Simulation summary

At the DFT-HSE06 level, an O vacancy in amorphous Sn-Zn oxide (Sn:Zn = 1:2) (mean over 5 sites with 1 Sn + 2 Zn around the O site) (remark: a learned potential made the glass; not checked against measurements; the RPA puts such levels lower in energy; some of its traps are shallow in r2SCAN, and may ionise in a larger cell) shows a (2+/0) CTL below the CBM of 0.23 eV, a depth of the ε(+2/0) transition level below the CBM, after any downhill hop at each charge of 0.09 eV and a +2/0 thermodynamic charge-state transition level below the conduction band minimum, one site for both charges of 0.23 eV.
According to r2SCAN+rVV10, an antiparallel bilayer of MgCl2 on SnS2 with its upper layer shifted 5/6 of the cell's long diagonal from AbC CbA stacking (stacking written bottom to top (capitals = anions), both layers on one strained lattice, AbC AcB at 1/3) (remark: not checked against measurements) has a total energy relative to the AbC AcB stacking of 33.87 meV per unit cell, an interlayer distance between facing atomic planes of 3.491 angstrom and an electrostatic potential jump from the vacuum below to the vacuum above of 53.2 mV.